r²SCAN gives PtSe (P42/mmc) a formation energy of -0.38 eV per atom.
rVV10 gives Hf2SSe5Zr (P3m1) (-0.5% axial strain in the [11-20] direction) a volume of 25.3 Å³ per atom.
HSE predicts that Na2In2OSe3 (C2) (remark: doubtful) has a hole mass (harmonic mean over directions) of 0.699 m_e.
DFT-LDA predicts that Co3IrNb4 (I4/mmm) (-1.5% axial strain in the [110] direction) has a density of states within about 0.2 eV of the Fermi level of 0.920 states/eV per atom, an energy relative to the unstrained cell of 0.832 meV/atom and a uniaxial stress, positive in tension of -1.183 GPa.